Computed values

Compound	Space group	Case	Functional	Remark	Result
LiCaAlP2	Pmmm	-1.5% biaxial strain in the (001) plane	DFT (LDA)	doubtful: it relaxed to a cell whose proportions differ from the given one's by over 8%	calculated band gap 0.00 eV
kyanite (Al2SiO5)	-	under uniaxial strain of -1.5% in the [001] direction	SevenNet-0+D3(BJ) (machine-learned potential)	-	energy relative to the unstrained cell 1.834 meV/atom; uniaxial stress, positive in tension -4.178 GPa
Zn2CdWO6	Imm2	-	DFT-r2SCAN	-	density 5.791 g/cm³; mean distance to the nearest neighbour 1.929 Å; lattice constant a 6.016 Å; lattice constant b 6.284 Å; lattice constant c 7.935 Å; mean distance from the Zn site to its 5 nearest neighbours 2.090 Å
La2TiRuO6	P4/mmm	-	MACE-MPA-0 (machine-learned potential)	without LO-TO splitting	highest zone-center phonon frequency 663 cm-1
ScInN2	P4/mmm	-	DFT-PBE	-	formation energy -0.73 eV/atom
TiPtS2Se2	P2/m	on the lattice of SnPtS2Se2	PBE+D3(BJ)	doubtful	density of states within about 0.2 eV of the Fermi level 0.332 states/eV per atom
AuCu3-type ScIn3	Pm-3m	-	DFT-PBEsol	doubtful	density of states within about 0.2 eV of the Fermi level 0.515 states/eV per atom; mean Fermi velocity 5.746 10⁵ m/s
TiReGe	P-62m	under uniaxial strain of +1% in the [11-20] direction	DFT (LDA)	doubtful: the k-mesh, or the interpolation on it, may be too coarse	density of states within about 0.2 eV of the Fermi level 0.240 states/eV per atom